Simulation summary

Zn2CdSTe2 (11-20) surface (space group P3m1, no. 156), 4.2 Å thick film by HSE06 -> γ_surf 0.23 J/m^2
V5MoMn4 (space group P4/mmm), (101) surface, 11.3 Å film by GGA-PBEsol -> γ_surf 3.59 J/m^2
RuAl12 (space group Im-3), (001) surface, 7.5 Å film by PET-OMat-S (machine-learned potential) -> γ_surf 1.01 J/m^2
HfMoN2 (space group Pnma), (010) surface, 6.0 Å film by GGA-PBEsol -> γ_surf 2.51 J/m^2
Zn2MgSrGe2 (11-20) surface (space group P-3m1, no. 164), 10.7 Å thick film by r2SCAN+SOC (remark: doubtful: it includes the strain energy of another functional's geometry) -> γ_surf 0.70 J/m^2
Ir2Mo (100) surface (space group Pnma, no. 62), 9.5 Å thick film by HSE06 (remark: doubtful: it includes the strain energy of another functional's geometry) -> γ_surf 3.39 J/m^2
AlGa4N2P3 (11-20) surface (space group R3m, no. 160), 7.2 Å thick film by LDA (remark: doubtful: it includes the strain energy of another functional's geometry) -> γ_surf 0.67 J/m^2
CoLa2Si (11-20) surface (space group R3m, no. 160), 8.1 Å thick film by HISS (remark: doubtful: it includes the strain energy of another functional's geometry) -> γ_surf 0.94 J/m^2
Sn3Pb3SeTe5 (110) surface (space group P2/m, no. 10), 11.6 Å thick film by r²SCAN -> γ_surf 0.31 J/m^2
MoTi2HfN4 (11-20) surface (space group P-3m1, no. 164), 7.3 Å thick film by r²SCAN -> γ_surf 2.32 J/m^2
PtHf6P2 (10-10) surface (space group P-62m, no. 189), 12.7 Å thick film by r²SCAN -> γ_surf 1.71 J/m^2
WTa2ZrC4 (11-20) surface (space group R3m, no. 160), 4.7 Å thick film by optB88-vdW (remark: doubtful: it includes the strain energy of another functional's geometry) -> γ_surf 3.40 J/m^2
Ga2PdPtCa (100) surface (space group P4/nmm, no. 129), 6.1 Å thick film by r2SCAN+SOC -> γ_surf 1.12 J/m^2
Sc5YP6 (010) surface (space group C2/m, no. 12), 5.6 Å thick film by GGA-PBEsol -> γ_surf 1.80 J/m^2
AlNaSi (100) surface (space group P4/nmm, no. 129), 6.2 Å thick film by r2SCAN+D3(BJ) (remark: doubtful: it includes the strain energy of another functional's geometry) -> γ_surf 0.91 J/m^2
AgKF5 (100) surface (space group C2/m, no. 12), 8.5 Å thick film by HSE06 (remark: doubtful: it includes the strain energy of another functional's geometry) -> γ_surf 0.08 J/m^2
Rh5W (010) surface (space group Amm2, no. 38), 8.2 Å thick film by HSE06 (remark: doubtful: it includes the strain energy of another functional's geometry) -> γ_surf 2.78 J/m^2
BaCaLa (space group P4/nmm), (100) surface, 3.9 Å film by r2SCAN+SOC (remark: doubtful: a label or description may not fit the structure that was computed) -> γ_surf 0.48 J/m^2
HfTeH2 (11-20) surface (space group R3m, no. 160), 10.6 Å thick film by LDA (remark: doubtful: it includes the strain energy of another functional's geometry) -> γ_surf 0.92 J/m^2
CePdP (space group P63/mmc), (11-20) surface, 8.3 Å film by GGA-PBEsol -> γ_surf 1.49 J/m^2
In5Nb2 (100) surface (space group P4/mbm, no. 127), 10.0 Å thick film by rev-vdW-DF2 (remark: doubtful: it includes the strain energy of another functional's geometry) -> γ_surf 1.43 J/m^2
Zn5Hf4Sc (101) surface (space group P4/mmm, no. 123), 9.6 Å thick film by r2SCAN+SOC (remark: doubtful: it includes the strain energy of another functional's geometry) -> γ_surf 2.03 J/m^2
SnAuBa (100) surface (space group Imm2, no. 44), 7.4 Å thick film by r²SCAN -> γ_surf 0.71 J/m^2
Al3Sc5 (100) surface (space group I4/mmm, no. 139), 10.9 Å thick film by PET-OMat-S (machine-learned potential) -> γ_surf 1.12 J/m^2
In3CoSc3Ge2 (10-10) surface (space group P-62m, no. 189), 18.2 Å thick film by GGA-PBEsol -> γ_surf 1.09 J/m^2
ZnCuHf4 (101) surface (space group P4/mcc, no. 124), 5.9 Å thick film by r²SCAN -> γ_surf 1.93 J/m^2
TaPtZn2 (space group P4mm), (110) surface, 8.0 Å film by vdW-DF3-opt1 (remark: doubtful: it includes the strain energy of another functional's geometry) -> γ_surf 2.00 J/m^2
beta-dichromium nitride (10-10) surface, 8.2 Å thick film by MACE-MPA-0 (machine-learned potential) -> γ_surf 2.57 J/m^2
Al2Cu4AgNi (11-20) surface (space group R3m, no. 160), 10.3 Å thick film by EAM (force field) -> γ_surf 1.28 J/m^2
NiCo2Ta (100) surface (space group I-4m2, no. 119), 7.2 Å thick film by r²SCAN (remark: doubtful) -> γ_surf 2.84 J/m^2
VAgCs2S4 (010) surface (space group Fddd, no. 70), 17.4 Å thick film by GGA-PBEsol -> γ_surf 0.23 J/m^2
PtTa (101) surface (space group P4/mmm, no. 123), 4.6 Å thick film by MACE-MPA-0 (machine-learned potential) -> γ_surf 1.85 J/m^2